First-principles data

According to GGA-PBEsol, Al<sub>Ga</sub> (site 1 of 2) in BaGa<sub>2</sub>O<sub>4</sub> (barium gallium oxide) [Cc, No. 9] (substituted fraction x = 1/8) has a substitutional energy of -2.68 eV.